DFT results

formula & space group & system & theory & calculated Eg [eV] \\
\hline
SnSiO4 & Cmmm, No. 65 & -1.5% (001) biaxial strain, out-of-plane dimension fixed & HSE06 & 4.4 \\